compound & symmetry & case & theory & work function Φ [eV] \\
\hline
ScZrZn$_{2}$ & - & (010)-oriented slab, about 14 Å thick ({110} on the underlying cubic axes), with Y for the outermost Sc & GGA-PBEsol & 3.64 \\
trigonal Sc$_{3}$Pt$_{2}$ & P$\bar{3}$m1 & (10$\bar{1}$0) face, 15.7 Å film & GGA-PBEsol & 3.85 \\
rhombohedral IrCu$_{3}$ & R$\bar{3}$m & (11$\bar{2}$0) face, 7.8 Å film & LDA & 4.68 \\
Cu$_{2}$Sb$_{2}$S$_{5}$ & - & isolated sheet & LDA & 6.03 \\
Heusler TiPd$_{2}$Al & Fm$\bar{3}$m & (110) face, 6.6 Å film & SOGGA & 4.21 \\
tetragonal RuRh$_{2}$Ga$_{3}$ & P4/mmm & (101) face, 8.5 Å film & r²SCAN & 4.25 \\
rhombohedral La$_{2}$BiTe & R$\bar{3}$m & (11$\bar{2}$0) face, 4.6 Å film & optB88-vdW & 3.19 \\
Pd2Au8Ag & - & (110) film, about 8 Å thick (on the ordered crystal's own axes) & r²SCAN & 5.02 \\
Ti$_{2}$C (dititanium carbide) & - & (100)-oriented slab, about 10 Å thick, with Zr for the outermost Ti & GGA-PBEsol & 3.22 \\
rhombohedral BaCu$_{2}$In & R$\bar{3}$m & (11$\bar{2}$0) face, 9.0 Å film & rev-vdW-DF2 & 3.34 \\
tetragonal YIrPtSi$_{2}$ & P4/nmm & (100) face, 6.1 Å film & r²SCAN+D3(BJ)-ATM & 4.34 \\
tetragonal MgTi$_{4}$Rh$_{5}$ & P4/mmm & (110) face, 8.8 Å film & optB88-vdW & 4.05 \\